In2Ga2AlAs5 (I-4m2), neutral Vac_Ga defect, pure-element reservoirs, 30-atom supercell
functional: PET-OMat-S (machine-learned potential)
energy of formation: 3.04 eV

W3Rh5 (Amm2), neutral W vacancy (site 2 of 3), 32-atom cell, W-rich
functional: MS0
remark: doubtful: it includes the strain energy of another functional's geometry
energy of formation: 2.44 eV

In2Al4PSb5 (P1), neutral In_Al defect (site 4 of 4), pure-element reservoirs, 24-atom supercell
functional: LDA
remark: doubtful: it includes the strain energy of another functional's geometry
energy of formation: 0.22 eV

Sr2MgRhO6 (I4/m), neutral Vac_Sr defect, pure-element reservoirs, 30-atom supercell
functional: vdW-DF2
remark: not the ground state; doubtful: it includes the strain energy of another functional's geometry
energy of formation: 8.38 eV

Ti5In2Sn (I4/mmm), neutral In_Ti defect (next to 4 Sn and 8 Ti), pure-element reservoirs, 40-atom supercell
functional: PBEsol
energy of formation: 0.27 eV

Cd4Hg2S3Se3 (Pmm2), neutral Hg_i defect, pure-element reservoirs, 24-atom supercell
functional: r²SCAN+D3(BJ)-ATM
energy of formation: 1.87 eV

ordered Mg0.5Zn0.5O (Cmmm), neutral Zn_Mg defect (site 2 of 2), pure-element reservoirs, 24-atom supercell
functional: PBEsol+D3(BJ)
energy of formation: 2.88 eV

Hg2Zn4SeTe5 (P3m1), neutral O_i defect, pure-element reservoirs, 36-atom supercell
functional: MACE-MPA-0 (machine-learned potential)
remark: doubtful
energy of formation: -0.51 eV

Ba2Sr3In5Sn (P-6m2), neutral Sn-on-In antisite (10-fold site), 33-atom cell, from the pure elements
functional: r²SCAN+SOC
remark: doubtful: it includes the strain energy of another functional's geometry
energy of formation: -0.20 eV

CrNiP (P-62m), neutral Vac_P defect (9-fold site), pure-element reservoirs, 27-atom supercell
functional: r2SCAN
remark: doubtful
energy of formation: 3.12 eV

HfTiPt2Se8 (P2/m), neutral Vac_Se defect (site 2 of 4), pure-element reservoirs, 24-atom supercell
functional: r²SCAN+D3(BJ)
energy of formation: 2.20 eV

Pb3SnS4 (P-1), neutral Pb_Sn defect, pure-element reservoirs, 32-atom supercell
functional: r²SCAN+SOC
remark: doubtful: it includes the strain energy of another functional's geometry
energy of formation: -0.34 eV

SnSi6 (C2/m), neutral Vac_Si defect (site 2 of 6), in the silicon-rich limit, using a cell of 42 atoms
functional: PBEsol
remark: doubtful
energy of formation: 3.08 eV

Nb4InSiC2 (P-6m2), neutral Vac_In defect, pure-element reservoirs, 32-atom supercell
functional: SG4
remark: doubtful: it includes the strain energy of another functional's geometry
energy of formation: 2.68 eV

ScV2AlO6 (R3), neutral Va_Al defect, pure-element reservoirs, 40-atom supercell
functional: r2SCAN
energy of formation: 4.24 eV

Pb7SSe2Te4 (P1), neutral Vac_Pb defect (site 1 of 7), pure-element reservoirs, 28-atom supercell
functional: SCAN+rVV10
remark: doubtful: it includes the strain energy of another functional's geometry
energy of formation: 1.86 eV

Pb3SnSe2Te2 (R3m), neutral Te_Se defect (next to 6 Pb), pure-element reservoirs, 32-atom supercell
functional: PBEsol
energy of formation: 0.41 eV

TaBSe (R-3m), neutral Ta interstitial, 24-atom cell, from the pure elements
functional: optB86b-vdW
remark: doubtful: it includes the strain energy of another functional's geometry
energy of formation: 3.84 eV

Cu2SiSe3 (Imm2), neutral Se-on-Cu antisite, 30-atom cell, from the pure elements
functional: r²SCAN+SOC
remark: doubtful: it includes the strain energy of another functional's geometry
energy of formation: 2.09 eV

PtPd4Cu3 (Pmma), neutral Cu_Pt defect, pure-element reservoirs, 32-atom supercell
functional: LDA
remark: doubtful: it includes the strain energy of another functional's geometry
energy of formation: 0.23 eV

HfTa4VC4 (R-3m), neutral vanadium antisite on the Hf site, pure-element reservoirs, 40-atom supercell
functional: PBEsol
energy of formation: 1.37 eV

B20 TcSi, neutral Si_Tc defect, in the technetium-rich limit, using a cell of 32 atoms
functional: OFR2
remark: doubtful: it includes the strain energy of another functional's geometry
energy of formation: 2.66 eV

Cd6SSe2Te3 (P-4m2), neutral S_i defect, pure-element reservoirs, 24-atom supercell
functional: LDA
remark: doubtful: it includes the strain energy of another functional's geometry
energy of formation: 0.58 eV

In5AlP5Sb (P3m1), neutral In_P defect (site 2 of 5), pure-element reservoirs, 48-atom supercell
functional: r2SCAN
energy of formation: 2.77 eV

RhPdCuAl (F-43m), neutral Rh_Pd defect, pure-element reservoirs, 32-atom supercell
functional: PBEsol
energy of formation: 0.39 eV

Cs2MoF6 (P-3m1), neutral Cs vacancy, 27-atom cell, from the pure elements
functional: PBEsol
energy of formation: 2.85 eV

In5Ga2P6As (R3m), neutral P_i defect, pure-element reservoirs, 42-atom supercell
functional: MACE-MPA-0+D3(BJ) (machine-learned potential)
energy of formation: 1.65 eV

TiTaW2Co12 (Amm2), neutral Vac_Co defect (site 2 of 6), pure-element reservoirs, 32-atom supercell
functional: PET-OMat-S (machine-learned potential)
energy of formation: 1.95 eV

SrGd2Al2O7 (I4/mmm), neutral Vac_O defect (site 2 of 3), pure-element reservoirs, 48-atom supercell
functional: HSE06
remark: doubtful: it includes the strain energy of another functional's geometry
energy of formation: 6.29 eV

La8Ge5Bi (I-4), neutral Vac_La defect (10-fold site), pure-element reservoirs, 28-atom supercell
functional: LDA
remark: doubtful: it includes the strain energy of another functional's geometry
energy of formation: 2.94 eV

Hf3ZrTi2N6 (P1), neutral Ti vacancy (site 1 of 2), 36-atom cell, from the pure elements
functional: PET-OMAD-S (machine-learned potential)
energy of formation: 3.01 eV

Mn2AgSnSe4 (I-42m), neutral Vac_Mn defect, pure-element reservoirs, 32-atom supercell
functional: PET-OMat-S (machine-learned potential)
energy of formation: 0.51 eV